DFT results

Task: estimate the DFT-r2SCAN result for tetragonal Ca5Ge3H [I4/mcm].
Answer: formation energy -0.74 eV per atom

Q: What does r2SCAN+rVV10 give for hexagonal SrIn2P2 [P63/mmc]?
A: The bulk modulus is 59 GPa.